Simulation summary

## Ni2Al3 (P-3m1), S migration by the interstitial mechanism, at rest S takes a site of Ni and pushes that atom out, at the highest saddle for diffusion within the (001) plane, S next to 5 Ni and 4 Al, host Al displaced off the lattice sites
r2SCAN results
Bader charge of S: -0.98 e
Bader volume of S: 18.4 Å³